First-principles data

Ga10Se13 in R3
functional: r²SCAN+rVV10
bulk elastic modulus: 28 GPa

Ni4GeSi in P-6m2
functional: r2SCAN
bulk elastic modulus: 212 GPa

AcPaHf2N4 in R-3m
functional: r2SCAN
bulk elastic modulus: 202 GPa

monoclinic Cd$_3$SSe$_2$ in Cc, #9
functional: r²SCAN+rVV10
bulk elastic modulus: 57 GPa

monoclinic Al$_2$Li$_2$O$_{12}$Si$_3$Ti in P2$_1$, #4
functional: r2SCAN
bulk elastic modulus: 76 GPa

cubic CsHf$_2$O$_{12}$V$_3$ in P2$_1$3, #198
functional: r2SCAN
bulk elastic modulus: 66 GPa

hexagonal HfN$_3$Sc$_2$ in P6$_3$/mmc, #194
functional: r2SCAN
bulk elastic modulus: 234 GPa

monoclinic Cs$_2$CuNbOTe$_3$ in P2$_1$/c, #14
functional: r2SCAN
bulk elastic modulus: 16 GPa

hexagonal C$_5$TiW$_4$ in P$\bar{6}$m2, #187
functional: r2SCAN
bulk elastic modulus: 375 GPa

monoclinic NiO$_{24}$Ti$_{11}$ in C2/m, #12
functional: r²SCAN+U
bulk elastic modulus: 229 GPa

rhombohedral InS$_6$Ta$_3$ in R32, #155
functional: r²SCAN+rVV10
bulk elastic modulus: 38 GPa

La4IrO7 in C2/m
functional: r2SCAN
bulk elastic modulus: 126 GPa